Simulation summary

Formula & Symmetry & System & experimental value & Functional & Remark & Result \\
\hline
rhombohedral Cr$_{2}$S$_{3}$ & - & - & - & r2SCAN+rVV10 & the magnetic order is undecided & magnetization M 0.00 Bohr magnetons per atom \\
monoclinic LiMgSbO$_{4}$ & C2/m & - & - & r2SCAN & - & E$_{f}$ -2.10 eV per atom \\
rhombohedral Ir$_{3}$InGaS$_{2}$ & R$\bar{3}$m & - & - & r2SCAN & - & volumetric mass density 11.35 g/cm³; decomposition energy ΔE$_{d}$ (compound minus competing phases) 107 meV/atom; cohesive energy (E$_{coh}$) 5.00 eV per atom; DOS at E$_{F}$ 0.63 per eV per atom \\
VFeNi2 & P4/mmm & - & - & r2SCAN & - & volumetric mass density 8.20 g/cm³; decomposition energy ΔE$_{d}$ (compound minus competing phases) 35 meV/atom; cohesive energy (E$_{coh}$) 4.81 eV per atom; DOS at E$_{F}$ 0.73 per eV per atom \\
rhombohedral CdInAsS & R3m & - & - & r2SCAN & - & calculated energy band gap 0.49 eV \\
orthorhombic GdO(OH) & Pmn2$_{1}$ & - & - & r2SCAN & - & cell volume per atom 11.4 Å³/atom \\
SrPb2WO6 & P21/c & - & - & PBE & - & volumetric mass density 8.29 g/cm³; decomposition energy ΔE$_{d}$ (compound minus competing phases) 102 meV/atom; cohesive energy (E$_{coh}$) 5.41 eV per atom \\
Mn2CrTaO6 & R3 & - & - & PBE+U & - & calculated minimum direct band gap 2.91 eV \\
rhombohedral RbAcMg$_{2}$S$_{4}$ & R$\bar{3}$m & - & - & G0W0 from r2SCAN & - & min. E$_{g}$^dir (G0W0, r2SCAN start) 4.75 eV; energy of the minimum direct gap above E$_{g}$ in r²SCAN-based G₀W₀ 0.15 eV \\
monoclinic ThSn$_{2}$O$_{6}$ & C2/m & - & - & r2SCANh & - & calculated energy band gap 4.48 eV \\
chalcopyrite LiInTe$_{2}$ & - & - & band gap = 1.46 eV (chalcopyrite) & HSEsol & - & calculated energy band gap 2.31 eV \\
orthorhombic ThIrGe & Pnma & compare: mixture & - & LDA against the same mixture & - & formation energy with respect to competing phases (LDA) -20 meV/atom \\
RbCoO2 & Pbca & - & - & r2SCAN+U & - & E$_{f}$ -1.39 eV per atom \\
V2(PO4)2F3 & I4mm & - & - & r2SCAN+U & - & largest atom-resolved magnetic moment 0.72 Bohr magnetons; net magnetization 0.05 T; energy by which FM order is favored over the best competing order 49 meV per magnetic atom \\
tetragonal ScMgAg & P4/nmm & spin-paired calculation & - & r2SCAN & - & volumetric mass density 4.73 g/cm³; cohesive energy (E$_{coh}$) 3.02 eV per atom; DOS at E$_{F}$ 0.95 per eV per atom \\
Sr2MnSbO6 & I4/m & - & - & r2SCAN & - & largest atom-resolved magnetic moment 3.25 Bohr magnetons; net magnetization 0.37 T; energy by which FM order is favored over the best competing order 7 meV per magnetic atom \\